{"formula": "orthorhombic Nb5B6 (niobium boride)", "sg": "Cmmm", "case": "oxygen in an interstitial position (O_i)", "xc": "r2SCAN", "E_bind (single O interstitial) [eV]": 1.44, "relaxation volume of one O interstitial [Å^3]": 12.2, "change in total magnetization of the cell upon insertion of one O atom [μB]": 0.00}